Computed values

At the r2SCAN level, monoclinic BaAgB₃S₆ [#9] shows an electron density of states mass of 6.1 m_e, an effective density of conduction states at 300 K of 3.8e+20 per cm³, a distance to the next conduction band of 0.00 eV, a hole mass of 2.2 m_e, a hole density of states mass of 3.0 m_e and an effective density of valence states at 300 K of 1.3e+20 per cm³.
At the r2SCAN level, monoclinic Ta₄C₃ [#12] shows a permittivity at 633 nm (ε1) of 1.4 and a permittivity at 633 nm (ε2) of 23.